CGaTi3 [Cmcm], -0.8% uniaxial strain along [001] | r2SCAN-L | near-Fermi-level density of states (DOS, window half-width ≈ 0.2 eV): 0.662 states/eV per atom
InNi2Sn5Sr2 [Amm2] | HSEsol (remark: doubtful) | formation energy referenced to the I4mm phases of SrNiSn3 and SrNiIn3: -13.61 meV/atom
O6Pb2RuSr [R-3] | HISS | near-Fermi-level density of states (DOS, window half-width ≈ 0.2 eV): 0.168 states/eV per atom | DOS spin polarization near E_F: 100 % | maximum site-projected spin moment: 1.782 Bohr magnetons
Ba3OS4Si [R3m] | HSE06 | E_form: -2.08 eV atom⁻¹
AgC2CuN2O2 [C2/m] | HSE06+D3 | mass per unit volume: 3.601 g/cm3 | mean nearest-neighbour (NN) spacing: 1.413 Å | cell length a: 10.44 Å | c: 5.578 Å | ∠(a, c) of the conventional cell: 90.67 ° | average nearest-neighbor distance around Ag (CN = 2): 2.274 Å
NTiZnZr [P2/m] | AM05 (remark: doubtful: it includes the strain energy of another functional's geometry) | formation energy referenced to the R-3m phases of Ti2ZnN and Zr2ZnN: 55.36 meV/atom
Al3Ca2 [Immm] | HSE06 | wavenumber of the lowest-lying optical phonon at the Brillouin zone centre (negative if imaginary): 88.50 cm^-1
ordered AlP0.75As0.25 [P-4m2], +2% biaxial strain in the (001) plane, other dimensions held | r2SCAN | wavenumber of the lowest-lying optical phonon at the Brillouin zone centre (negative if imaginary): 106.3 cm^-1
HfSiTa [P4/nmm] | MS2 | E_form: -0.59 eV atom⁻¹
Ga2Se3 [I41md] | evGW0@r2SCAN | calculated minimum direct band gap: 3.343 eV [measured: Ga2Se3 (α, sphalerite, F-43m): smallest direct gap = 2.1 eV]
ordered Mg0.25Cd0.75S [P3m1], +3% uniaxial strain along [0001], other dimensions held | SCAN+rVV10 | strain energy: 6.034 meV/atom | uniaxial stress σ (positive in tension): 3.016 GPa
ordered SnS1.5Se0.5 [Ima2], -3% biaxial strain in the (001) plane, other dimensions held | r2SCAN | strain energy: 15.73 meV/atom | average in-plane stress (tensile positive): -3.657 GPa
Ag4Si [Cmmm], on the lattice of Pd4Si | r2SCAN+SOC | near-Fermi-level density of states (DOS, window half-width ≈ 0.2 eV): 0.289 states/eV per atom
AsBa2ISe2Sr2 [P2/m] | r2SCAN | hole effective mass (harmonic mean over directions): 0.560 m_0 | highest Gamma-point phonon wavenumber of the calculated cell: 148.7 cm^-1 | formation energy referenced to the P2/m phases of Ba4AsSe2I and Sr4AsSe2I: 22.33 meV/atom
CsLiSnBr4Cl2 [C2] | r2SCAN | volume per atom: 36.0 Å^3/atom
MgSn2O5 [Cmcm] | PBEsol | wavenumber of the lowest-lying optical phonon at the Brillouin zone centre (negative if imaginary): 86.75 cm^-1 | κ_l,avg (300 K): 9.211 W m-1 K-1 | directionally averaged lattice thermal conductivity at 300 K without isotope scattering: 9.302 W m-1 K-1
GeInY2 [Amm2] | SevenNet-0 (machine-learned potential) | bulk modulus B: 63 GPa
A15 GeMo3 | PBEsol+DMFT | largest local d moment surviving at long times in the paramagnet: 0.055 Bohr magnetons | instantaneous d-shell moment (maximum over sites): 1.749 Bohr magnetons | mass enhancement factor: 1.101
GeHfN4Sn2 [Cm] | r2SCAN | volume per atom: 15.4 Å^3/atom
Pb2Sb2O7 [Imma] | LDA | calculated minimum direct band gap: 1.962 eV
ordered MgAuAl0.75Ga0.25 [P-43m] | HSE06 | bulk modulus B: 78 GPa
Ba2Cl2La2OS3 [Pm] | r2SCAN | E_form: -2.57 eV atom⁻¹
Br2HK [R-3m] | HSE06 | stiffness matrix element C13: 8.42 GPa | stiffness matrix element C33: 20.31 GPa | stiffness matrix element C44: 1.16 GPa | Voigt-Reuss-Hill Poisson ratio ν_VRH: 0.414 | polycrystalline longitudinal sound velocity: 2.299 km/s | transverse sound velocity v_t of the polycrystalline aggregate: 0.882 km/s
Sc4AlGaN2 [P-6m2] | HSE06 | volume per atom: 15.9 Å^3/atom